According to HISS, an interstitial hydrogen atom in beta-Si₃N₄ (spin magnetic moments of 1 and 0 μB in charge states 0 and -1, respectively, metastable in charge state 0) (remark: one charge is never the lowest (negative U); such values missed their lab check) has a vertical emission energy if radiative (electron capture at charge 0) of 2.22 eV, a vertical photoionization energy (electron release from charge -1) of 5.90 eV, a vertical emission energy if radiative (hole capture at charge -1) of 0.72 eV and a vertical photoionization energy (hole release from charge 0) of 4.40 eV.
At the HSE06 level, P on O's site in monoclinic HfO2 in P21/c (on the O site with 3 Hf neighbours at a mean 2.08 Å, net spin 1 μB at charge 0 and 0 μB at charge -1) (remark: one charge is never the lowest (negative U); the host also self-traps holes; such energies were too low in their lab check) shows a vertical emission energy if radiative (hole capture at charge -1) of 2.33 eV and a vertical photoionization energy (hole release from charge 0) of 4.24 eV.